Relaxed structures from a DFT study of CoCp(CO)2 adsorbed on Si-terminated CoSi2(111) precovered with 8.1 Cl per nm²

They can include metastable forms and reference structures, such as a clean host or a free molecule. Learned potentials proposed many of the starting structures, and made any amorphous part.

A slab (C7Cl12Co49H5O2Si96), relaxed in rev-vdW-DF2 with the first 72 atoms held:
171
Lattice="13.1029 0 0 -6.5515 11.3475 0 0 0 32.5" pbc="T T F"
Si 4.368 0 6
Si 10.919 0 6
Si 1.092 1.891 6
Si 7.643 1.891 6
Si -2.184 3.783 6
Si 4.368 3.783 6
Si 1.092 5.674 6
Si 7.643 5.674 6
Si -2.184 7.565 6
Si 4.368 7.565 6
Si -5.46 9.456 6
Si 1.092 9.456 6
Co 2.184 0 6.772
Co 8.735 0 6.772
Co -1.092 1.891 6.772
Co 5.46 1.891 6.772
Co 2.184 3.783 6.772
Co 8.735 3.783 6.772
Co -1.092 5.674 6.772
Co 5.459 5.674 6.772
Co -4.368 7.565 6.772
Co 2.184 7.565 6.772
Co -1.092 9.456 6.772
Co 5.459 9.456 6.772
Si 0 0 7.544
Si 6.551 0 7.544
Si 3.276 1.891 7.544
Si 9.827 1.891 7.544
Si 0 3.783 7.544
Si 6.551 3.783 7.544
Si -3.276 5.674 7.544
Si 3.276 5.674 7.544
Si 0 7.565 7.544
Si 6.551 7.565 7.544
Si -3.276 9.456 7.544
Si 3.276 9.456 7.544
Si 2.184 0 9.088
Si 8.735 0 9.088
Si -1.092 1.891 9.088
Si 5.46 1.891 9.088
Si 2.184 3.783 9.088
Si 8.735 3.783 9.088
Si -1.092 5.674 9.088
Si 5.459 5.674 9.088
Si -4.368 7.565 9.088
Si 2.184 7.565 9.088
Si -1.092 9.456 9.088
Si 5.459 9.456 9.088
Co 0 0 9.861
Co 6.551 0 9.861
Co 3.276 1.891 9.861
Co 9.827 1.891 9.861
Co 0 3.783 9.861
Co 6.551 3.783 9.861
Co -3.276 5.674 9.861
Co 3.276 5.674 9.861
Co 0 7.565 9.861
Co 6.551 7.565 9.861
Co -3.276 9.456 9.861
Co 3.276 9.456 9.861
Si 4.368 0 10.633
Si 10.919 0 10.633
Si 1.092 1.891 10.633
Si 7.643 1.891 10.633
Si -2.184 3.783 10.633
Si 4.368 3.783 10.633
Si 1.092 5.674 10.633
Si 7.643 5.674 10.633
Si -2.184 7.565 10.633
Si 4.368 7.565 10.633
Si -5.46 9.456 10.633
Si 1.092 9.456 10.633
Si 0.001 0.001 12.135
Si 6.553 0.001 12.135
Si 3.277 1.892 12.134
Si 9.829 1.893 12.135
Si 0.001 3.784 12.135
Si 6.553 3.784 12.135
Si -3.275 5.675 12.135
Si 3.277 5.675 12.134
Si 0.001 7.566 12.135
Si 6.553 7.566 12.135
Si -3.275 9.457 12.135
Si 3.276 9.457 12.135
Co 4.374 0.009 13.018
Co 10.925 0.009 13.018
Co 1.098 1.901 13.018
Co 7.65 1.901 13.017
Co -2.178 3.792 13.018
Co 4.373 3.791 13.017
Co 1.097 5.683 13.017
Co 7.649 5.683 13.018
Co -2.178 7.575 13.018
Co 4.373 7.574 13.017
Co -5.454 9.465 13.018
Co 1.098 9.466 13.018
Si 5.46 1.889 13.546
Si 12.01 1.889 13.549
Si 2.183 3.781 13.547
Si 8.735 3.78 13.549
Si -1.093 5.672 13.548
Si 5.459 5.671 13.547
Si 2.183 7.563 13.548
Si 8.735 7.562 13.549
Si -1.093 9.454 13.549
Si 5.459 9.454 13.546
Si -4.368 11.345 13.548
Si 2.183 11.345 13.549
Si 0.657 1.137 15.293
Si 7.21 1.137 15.295
Si 3.933 3.027 15.292
Si 10.485 3.027 15.294
Si 0.656 4.92 15.293
Si 7.209 4.92 15.296
Si -2.619 6.811 15.296
Si 3.931 6.808 15.293
Si 0.657 8.702 15.296
Si 7.208 8.701 15.294
Si -2.619 10.592 15.293
Si 3.932 10.592 15.294
Co 5.017 1.119 15.607
Co 11.567 1.119 15.613
Co 1.739 3.011 15.608
Co 8.292 3.012 15.611
Co -1.538 4.903 15.61
Co 5.015 4.901 15.608
Co 1.738 6.794 15.608
Co 8.291 6.795 15.612
Co -1.537 8.686 15.612
Co 5.014 8.683 15.606
Co -4.813 10.577 15.612
Co 1.74 10.577 15.612
Si 2.83 1.113 16.617
Si 9.379 1.113 16.63
Si -0.449 3.005 16.624
Si 6.103 3.003 16.628
Si 2.827 4.894 16.623
Si 9.379 4.895 16.631
Si -0.449 6.786 16.63
Si 6.101 6.785 16.629
Si -3.725 8.679 16.63
Si 2.827 8.675 16.629
Si -0.449 10.57 16.629
Si 6.101 10.566 16.619
Cl 2.873 1.181 18.687
Cl 9.407 1.156 18.698
Cl 6.125 3.049 18.69
Cl -0.416 3.064 18.696
Cl 2.852 4.937 18.689
Cl 9.405 4.939 18.696
Cl -0.419 6.824 18.693
Cl 6.122 6.817 18.694
Cl -3.702 8.726 18.699
Cl 2.845 8.71 18.694
Cl -0.424 10.614 18.696
Cl 6.102 10.565 18.692
H 0.565 0.943 20.515
C 0.83 1.179 21.541
O 4.624 3.643 21.683
O 0.81 5.575 21.69
H 2.873 0.296 21.76
C 3.517 3.357 21.847
C 1.235 4.514 21.854
Co 1.86 2.916 22.14
C 2.045 0.85 22.196
H -0.911 2.402 22.245
C 0.061 1.96 22.454
C 1.996 1.367 23.548
C 0.769 2.043 23.71
H 2.784 1.274 24.289
H 0.431 2.567 24.599

A slab (C7Cl12Co49H5O2Si96), relaxed in rev-vdW-DF2 with the first 72 atoms held:
171
Lattice="13.1029 0 0 -6.5515 11.3475 0 0 0 32.5" pbc="T T F"
Si 4.368 0 6
Si 10.919 0 6
Si 1.092 1.891 6
Si 7.643 1.891 6
Si -2.184 3.783 6
Si 4.368 3.783 6
Si 1.092 5.674 6
Si 7.643 5.674 6
Si -2.184 7.565 6
Si 4.368 7.565 6
Si -5.46 9.456 6
Si 1.092 9.456 6
Co 2.184 0 6.772
Co 8.735 0 6.772
Co -1.092 1.891 6.772
Co 5.46 1.891 6.772
Co 2.184 3.783 6.772
Co 8.735 3.783 6.772
Co -1.092 5.674 6.772
Co 5.459 5.674 6.772
Co -4.368 7.565 6.772
Co 2.184 7.565 6.772
Co -1.092 9.456 6.772
Co 5.459 9.456 6.772
Si 0 0 7.544
Si 6.551 0 7.544
Si 3.276 1.891 7.544
Si 9.827 1.891 7.544
Si 0 3.783 7.544
Si 6.551 3.783 7.544
Si -3.276 5.674 7.544
Si 3.276 5.674 7.544
Si 0 7.565 7.544
Si 6.551 7.565 7.544
Si -3.276 9.456 7.544
Si 3.276 9.456 7.544
Si 2.184 0 9.088
Si 8.735 0 9.088
Si -1.092 1.891 9.088
Si 5.46 1.891 9.088
Si 2.184 3.783 9.088
Si 8.735 3.783 9.088
Si -1.092 5.674 9.088
Si 5.459 5.674 9.088
Si -4.368 7.565 9.088
Si 2.184 7.565 9.088
Si -1.092 9.456 9.088
Si 5.459 9.456 9.088
Co 0 0 9.861
Co 6.551 0 9.861
Co 3.276 1.891 9.861
Co 9.827 1.891 9.861
Co 0 3.783 9.861
Co 6.551 3.783 9.861
Co -3.276 5.674 9.861
Co 3.276 5.674 9.861
Co 0 7.565 9.861
Co 6.551 7.565 9.861
Co -3.276 9.456 9.861
Co 3.276 9.456 9.861
Si 4.368 0 10.633
Si 10.919 0 10.633
Si 1.092 1.891 10.633
Si 7.643 1.891 10.633
Si -2.184 3.783 10.633
Si 4.368 3.783 10.633
Si 1.092 5.674 10.633
Si 7.643 5.674 10.633
Si -2.184 7.565 10.633
Si 4.368 7.565 10.633
Si -5.46 9.456 10.633
Si 1.092 9.456 10.633
Si 0.001 0.001 12.135
Si 6.553 0.001 12.135
Si 3.276 1.893 12.135
Si 9.829 1.892 12.135
Si 0.001 3.784 12.135
Si 6.552 3.784 12.135
Si -3.275 5.675 12.135
Si 3.276 5.676 12.135
Si 0.001 7.566 12.134
Si 6.552 7.566 12.135
Si -3.275 9.457 12.134
Si 3.277 9.458 12.135
Co 4.373 0.01 13.016
Co 10.925 0.009 13.019
Co 1.097 1.901 13.019
Co 7.649 1.9 13.018
Co -2.178 3.791 13.018
Co 4.372 3.793 13.017
Co 1.097 5.684 13.018
Co 7.649 5.682 13.018
Co -2.178 7.574 13.017
Co 4.373 7.575 13.018
Co -5.454 9.466 13.019
Co 1.098 9.466 13.017
Si 5.458 1.89 13.546
Si 12.01 1.889 13.549
Si 2.182 3.781 13.549
Si 8.734 3.78 13.549
Si -1.093 5.671 13.549
Si 5.458 5.673 13.548
Si 2.183 7.563 13.548
Si 8.734 7.563 13.548
Si -1.093 9.454 13.544
Si 5.459 9.454 13.55
Si -4.369 11.346 13.548
Si 2.184 11.345 13.548
Si 0.658 1.137 15.296
Si 7.207 1.136 15.292
Si 3.931 3.031 15.292
Si 10.485 3.028 15.295
Si 0.657 4.92 15.296
Si 7.208 4.919 15.293
Si -2.62 6.808 15.293
Si 3.932 6.814 15.295
Si 0.657 8.702 15.292
Si 7.209 8.703 15.296
Si -2.618 10.593 15.292
Si 3.934 10.594 15.296
Co 5.014 1.123 15.608
Co 11.568 1.121 15.612
Co 1.739 3.012 15.613
Co 8.291 3.01 15.612
Co -1.536 4.902 15.611
Co 5.013 4.906 15.609
Co 1.739 6.795 15.611
Co 8.29 6.793 15.609
Co -1.538 8.684 15.602
Co 5.015 8.687 15.613
Co -4.811 10.577 15.611
Co 1.74 10.577 15.611
Si 2.829 1.114 16.63
Si 9.379 1.113 16.623
Si -0.448 3.005 16.631
Si 6.101 3.007 16.615
Si 2.827 4.897 16.63
Si 9.378 4.895 16.63
Si -0.451 6.788 16.629
Si 6.102 6.787 16.63
Si -3.722 8.676 16.626
Si 2.825 8.679 16.631
Si -0.451 10.568 16.615
Si 6.104 10.57 16.633
Cl 2.859 1.149 18.7
Cl 9.426 1.155 18.697
Cl -0.421 3.05 18.696
Cl 6.125 3.082 18.688
Cl 2.85 4.943 18.697
Cl 9.403 4.938 18.696
Cl -0.423 6.838 18.692
Cl 6.127 6.834 18.695
Cl -3.699 8.716 18.689
Cl 2.839 8.724 18.699
Cl -0.445 10.606 18.686
Cl 6.139 10.61 18.697
H 7.311 1.235 20.585
H 4.9 2.171 21.359
C 6.867 1.133 21.57
O -3.713 10.255 21.672
O 0.029 8.186 21.829
C -2.6 10.502 21.852
C 5.603 1.619 21.979
C -0.361 9.265 21.955
Co -0.935 10.892 22.173
C 7.418 0.408 22.676
H 1.818 11.229 22.672
C 5.396 1.245 23.364
C 6.525 0.517 23.8
H 4.511 1.473 23.952
H 6.676 0.082 24.784

A slab (C7Cl12Co49H5O2Si96), relaxed in rev-vdW-DF2 with the first 72 atoms held:
171
Lattice="13.1029 0 0 -6.5515 11.3475 0 0 0 32.5" pbc="T T F"
Si 4.368 0 6
Si 10.919 0 6
Si 1.092 1.891 6
Si 7.643 1.891 6
Si -2.184 3.783 6
Si 4.368 3.783 6
Si 1.092 5.674 6
Si 7.643 5.674 6
Si -2.184 7.565 6
Si 4.368 7.565 6
Si -5.46 9.456 6
Si 1.092 9.456 6
Co 2.184 0 6.772
Co 8.735 0 6.772
Co -1.092 1.891 6.772
Co 5.46 1.891 6.772
Co 2.184 3.783 6.772
Co 8.735 3.783 6.772
Co -1.092 5.674 6.772
Co 5.459 5.674 6.772
Co -4.368 7.565 6.772
Co 2.184 7.565 6.772
Co -1.092 9.456 6.772
Co 5.459 9.456 6.772
Si 0 0 7.544
Si 6.551 0 7.544
Si 3.276 1.891 7.544
Si 9.827 1.891 7.544
Si 0 3.783 7.544
Si 6.551 3.783 7.544
Si -3.276 5.674 7.544
Si 3.276 5.674 7.544
Si 0 7.565 7.544
Si 6.551 7.565 7.544
Si -3.276 9.456 7.544
Si 3.276 9.456 7.544
Si 2.184 0 9.088
Si 8.735 0 9.088
Si -1.092 1.891 9.088
Si 5.46 1.891 9.088
Si 2.184 3.783 9.088
Si 8.735 3.783 9.088
Si -1.092 5.674 9.088
Si 5.459 5.674 9.088
Si -4.368 7.565 9.088
Si 2.184 7.565 9.088
Si -1.092 9.456 9.088
Si 5.459 9.456 9.088
Co 0 0 9.861
Co 6.551 0 9.861
Co 3.276 1.891 9.861
Co 9.827 1.891 9.861
Co 0 3.783 9.861
Co 6.551 3.783 9.861
Co -3.276 5.674 9.861
Co 3.276 5.674 9.861
Co 0 7.565 9.861
Co 6.551 7.565 9.861
Co -3.276 9.456 9.861
Co 3.276 9.456 9.861
Si 4.368 0 10.633
Si 10.919 0 10.633
Si 1.092 1.891 10.633
Si 7.643 1.891 10.633
Si -2.184 3.783 10.633
Si 4.368 3.783 10.633
Si 1.092 5.674 10.633
Si 7.643 5.674 10.633
Si -2.184 7.565 10.633
Si 4.368 7.565 10.633
Si -5.46 9.456 10.633
Si 1.092 9.456 10.633
Si 0.001 0.001 12.135
Si 6.552 0.002 12.135
Si 3.277 1.892 12.135
Si 9.828 1.893 12.135
Si 0 3.784 12.134
Si 6.553 3.784 12.135
Si -3.275 5.675 12.135
Si 3.277 5.675 12.135
Si 0.001 7.566 12.134
Si 6.553 7.566 12.135
Si -3.275 9.457 12.135
Si 3.277 9.457 12.135
Co 4.373 0.009 13.019
Co 10.925 0.009 13.018
Co 1.097 1.901 13.017
Co 7.649 1.901 13.018
Co -2.179 3.792 13.018
Co 4.373 3.791 13.017
Co 1.097 5.684 13.017
Co 7.649 5.683 13.018
Co -2.179 7.574 13.018
Co 4.373 7.574 13.017
Co -5.454 9.466 13.018
Co 1.098 9.466 13.017
Si 12.009 1.889 13.549
Si 2.182 3.781 13.546
Si 8.734 3.78 13.549
Si -1.093 5.672 13.548
Si 5.458 5.672 13.547
Si 2.183 7.563 13.547
Si 8.734 7.563 13.549
Si -1.093 9.454 13.547
Si 5.459 9.454 13.548
Si -4.369 11.346 13.548
Si 2.183 11.345 13.548
Si 5.458 1.889 13.55
Si 0.655 1.137 15.293
Si 7.209 1.136 15.294
Si 3.932 3.028 15.293
Si 10.483 3.028 15.295
Si 0.655 4.92 15.293
Si 7.208 4.921 15.294
Si -2.62 6.81 15.295
Si 3.933 6.812 15.294
Si 0.657 8.701 15.293
Si 7.208 8.702 15.296
Si -2.619 10.592 15.293
Si 3.933 10.593 15.295
Co 5.015 1.119 15.616
Co 11.565 1.12 15.611
Co 1.738 3.012 15.606
Co 8.29 3.012 15.612
Co -1.538 4.902 15.609
Co 5.014 4.903 15.608
Co 1.738 6.794 15.609
Co 8.291 6.795 15.612
Co -1.537 8.684 15.608
Co 5.015 8.686 15.61
Co -4.812 10.577 15.611
Co 1.74 10.576 15.609
Si 2.825 1.115 16.62
Si 9.377 1.113 16.629
Si -0.45 3.004 16.629
Si 6.102 3.006 16.623
Si 2.826 4.895 16.622
Si 9.377 4.895 16.631
Si -0.449 6.786 16.63
Si 6.102 6.787 16.63
Si -3.724 8.679 16.629
Si 2.827 8.677 16.63
Si -0.448 10.567 16.618
Si 6.102 10.57 16.63
Cl 2.83 1.179 18.691
Cl 9.396 1.155 18.697
Cl -0.421 3.051 18.691
Cl 6.12 3.075 18.696
Cl 2.851 4.938 18.688
Cl 9.403 4.939 18.696
Cl -0.422 6.819 18.694
Cl 6.12 6.827 18.693
Cl -3.697 8.728 18.697
Cl 2.857 8.712 18.695
Cl -0.402 10.567 18.691
Cl 6.127 10.613 18.696
H 5.188 0.964 20.504
C 4.936 1.208 21.531
O 1.095 3.579 21.675
O 4.856 5.615 21.678
H 2.915 0.285 21.795
C 2.209 3.324 21.837
C 4.459 4.543 21.842
Co 3.878 2.929 22.128
C 3.738 0.862 22.211
H 6.661 2.475 22.192
C 5.703 2.014 22.423
C 3.799 1.394 23.556
C 5.013 2.098 23.689
H 3.026 1.292 24.312
H 5.355 2.639 24.566

A slab (C7Cl12Co49H5O2Si96), relaxed in rev-vdW-DF2 with the first 72 atoms held:
171
Lattice="13.1029 0 0 -6.5515 11.3475 0 0 0 32.5" pbc="T T F"
Si 4.368 0 6
Si 10.919 0 6
Si 1.092 1.891 6
Si 7.643 1.891 6
Si -2.184 3.783 6
Si 4.368 3.783 6
Si 1.092 5.674 6
Si 7.643 5.674 6
Si -2.184 7.565 6
Si 4.368 7.565 6
Si -5.46 9.456 6
Si 1.092 9.456 6
Co 2.184 0 6.772
Co 8.735 0 6.772
Co -1.092 1.891 6.772
Co 5.46 1.891 6.772
Co 2.184 3.783 6.772
Co 8.735 3.783 6.772
Co -1.092 5.674 6.772
Co 5.459 5.674 6.772
Co -4.368 7.565 6.772
Co 2.184 7.565 6.772
Co -1.092 9.456 6.772
Co 5.459 9.456 6.772
Si 0 0 7.544
Si 6.551 0 7.544
Si 3.276 1.891 7.544
Si 9.827 1.891 7.544
Si 0 3.783 7.544
Si 6.551 3.783 7.544
Si -3.276 5.674 7.544
Si 3.276 5.674 7.544
Si 0 7.565 7.544
Si 6.551 7.565 7.544
Si -3.276 9.456 7.544
Si 3.276 9.456 7.544
Si 2.184 0 9.088
Si 8.735 0 9.088
Si -1.092 1.891 9.088
Si 5.46 1.891 9.088
Si 2.184 3.783 9.088
Si 8.735 3.783 9.088
Si -1.092 5.674 9.088
Si 5.459 5.674 9.088
Si -4.368 7.565 9.088
Si 2.184 7.565 9.088
Si -1.092 9.456 9.088
Si 5.459 9.456 9.088
Co 0 0 9.861
Co 6.551 0 9.861
Co 3.276 1.891 9.861
Co 9.827 1.891 9.861
Co 0 3.783 9.861
Co 6.551 3.783 9.861
Co -3.276 5.674 9.861
Co 3.276 5.674 9.861
Co 0 7.565 9.861
Co 6.551 7.565 9.861
Co -3.276 9.456 9.861
Co 3.276 9.456 9.861
Si 4.368 0 10.633
Si 10.919 0 10.633
Si 1.092 1.891 10.633
Si 7.643 1.891 10.633
Si -2.184 3.783 10.633
Si 4.368 3.783 10.633
Si 1.092 5.674 10.633
Si 7.643 5.674 10.633
Si -2.184 7.565 10.633
Si 4.368 7.565 10.633
Si -5.46 9.456 10.633
Si 1.092 9.456 10.633
Si 0 0.001 12.135
Si 6.552 0.001 12.135
Si 3.276 1.893 12.135
Si 9.828 1.893 12.135
Si 0 3.784 12.135
Si 6.552 3.784 12.135
Si -3.275 5.675 12.135
Si 3.277 5.675 12.135
Si 0.001 7.566 12.135
Si 6.552 7.566 12.135
Si -3.276 9.457 12.134
Si 3.277 9.457 12.135
Co 4.373 0.009 13.017
Co 10.924 0.009 13.019
Co 1.097 1.901 13.018
Co 7.649 1.901 13.019
Co -2.179 3.792 13.019
Co 4.373 3.792 13.018
Co 1.098 5.683 13.017
Co 7.649 5.683 13.019
Co -2.179 7.574 13.017
Co 4.374 7.574 13.018
Co -5.455 9.466 13.018
Co 1.098 9.466 13.017
Si 5.458 1.889 13.548
Si 12.009 1.889 13.549
Si 2.183 3.78 13.549
Si 8.734 3.78 13.55
Si -1.093 5.671 13.547
Si 5.458 5.671 13.549
Si 2.183 7.562 13.548
Si 8.733 7.563 13.548
Si -1.093 9.454 13.546
Si 5.458 9.454 13.549
Si -4.369 11.346 13.547
Si 2.182 11.345 13.549
Si 0.655 1.138 15.295
Si 7.207 1.138 15.295
Si 3.932 3.029 15.296
Si 10.483 3.027 15.296
Si 0.656 4.919 15.293
Si 7.208 4.92 15.297
Si -2.62 6.809 15.291
Si 3.933 6.81 15.296
Si 0.658 8.701 15.292
Si 7.206 8.703 15.294
Si -2.62 10.593 15.292
Si 3.932 10.593 15.296
Co 5.013 1.12 15.609
Co 11.565 1.12 15.611
Co 1.738 3.012 15.611
Co 8.29 3.012 15.613
Co -1.537 4.902 15.608
Co 5.015 4.903 15.612
Co 1.739 6.793 15.61
Co 8.29 6.795 15.611
Co -1.536 8.684 15.608
Co 5.013 8.685 15.612
Co -4.814 10.577 15.607
Co 1.738 10.577 15.612
Si 2.826 1.111 16.628
Si 9.377 1.112 16.631
Si -0.45 3.004 16.63
Si 6.101 3.003 16.632
Si 2.826 4.895 16.631
Si 9.379 4.897 16.629
Si -0.449 6.786 16.616
Si 6.103 6.787 16.631
Si -3.725 8.679 16.617
Si 2.825 8.678 16.629
Si -0.45 10.569 16.619
Si 6.102 10.569 16.631
Cl 2.849 1.155 18.694
Cl 9.399 1.154 18.697
Cl -0.424 3.042 18.695
Cl 6.12 3.037 18.695
Cl 2.854 4.935 18.696
Cl 9.403 4.942 18.699
Cl -0.414 6.803 18.689
Cl 6.131 6.832 18.697
Cl -3.698 8.743 18.686
Cl 2.846 8.72 18.699
Cl -0.441 10.622 18.688
Cl 6.136 10.611 18.693
H -2.396 7.34 20.924
H -0.073 8.711 20.925
O 5.076 1.289 21.602
O -5.154 10.493 21.641
C 4.72 0.209 21.803
C -1.98 7.901 21.756
C -0.766 8.617 21.757
C -4.036 10.272 21.827
Co -2.36 9.936 22.151
C -2.602 8.09 23.046
C -0.63 9.25 23.048
H -3.562 7.678 23.345
H 0.195 9.89 23.348
C -1.744 8.888 23.859
H -1.927 9.197 24.883
